Q: What does r2SCAN on HSE06 geometries give for N on C's site next to S on C's site in 4H-SiC (P63mc) (4H polytype, charge 0, spin 1/2, on the hexagonal site of C and the quasi-cubic site of C, about Cs symmetry) (remark: probably depends on the cell's size)?
A: The net spin on all the C atoms is 0.30 electrons, the net spin on all the N atoms is 0.00 electrons, the net spin on all the S atoms is 0.02 electrons and the net spin on all the Si atoms is 0.68 electrons.